DFT results

Compound & Space group & Theory & Rh d-band mismatch vs. Cu (occupied states) [eV] \\
\hline
RhTe₈ & R3̄ & r2SCAN+rVV10 & 0.20 \\